* CuO adsorbed on Cu(111): rev-vdW-DF2 shortest Cu_ads–Cu_surf distance 2.35 angstrom, shortest O–Cu bond length between adsorbate and surface 1.95 angstrom, copper–oxygen bond length in the adsorbate 1.96 angstrom